DFT results

## TaWPd6 (space group Pmm2)
r2SCAN results
mean imaginary dielectric constant ε₂ due to interband transitions at wavelengths of 800 to 2500 nm: 30

## Ti2MnIr2AuGa2 (space group Pmm2)
r2SCAN results
compression modulus: 158 GPa